{"compound": "gas-phase ligand exchange Rh(acac)(cod) + Si2H6 → RhH(cod) + CH3C(O)CHC(CH3)OSiH2SiH3", "system": "acac: acetylacetonate, cod: 1,5-cyclooctadiene", "method": "transition-state theory with Eckart tunneling on PBE0-D3(BJ)//ωB97X-D3(BJ)", "remark": "not checked against measurements", "log10 of the high-pressure-limit rate constant (cm³ molecule⁻¹ s⁻¹) at 100 °C": -28.1, "log10 of the high-pressure-limit rate constant (cm³ molecule⁻¹ s⁻¹) at 200 °C": -23.8, "log10 of the high-pressure-limit rate constant (cm³ molecule⁻¹ s⁻¹) at 300 °C": -21.8, "log10 of the high-pressure-limit rate constant (cm³ molecule⁻¹ s⁻¹) at 400 °C": -20.7}
{"compound": "Ti", "space_group": "P63/mmc", "system": "random distribution of P on the Ti sublattice, 6.2 per 100 lattice sites, atoms at rest, averaged over directions", "method": "LDA + Kubo-Greenwood on PBEsol geometries", "remark": "not checked against measurements; many defects may have changed form on relaxing; a cell changed shape, which a film might not allow", "electrical resistivity in the T → 0 limit [uOhm cm]": 140, "ratio of residual resistivity ρ_0 to defect content [μΩ cm per % of sites]": 22}